O vacancy filled by one H in amorphous In-Sn-Zn oxide, In:Sn:Zn atomic ratio 1:1:1, 9 sampled sites that can trap electrons, Fermi level at the conduction band minimum; HSE06 (relaxed in HSE06) (remark: a learned potential made the glass; not checked against measurements); fraction of sites with stable charge state +1: 100 %
H_i defect in amorphous In-Mg oxide, cation ratio In:Mg = 5:1, 18 sampled sites that can trap electrons, Fermi level at the conduction band minimum; r2SCAN (remark: a learned potential made the glass; not checked against measurements); fraction of sites with stable charge state +1: 100 %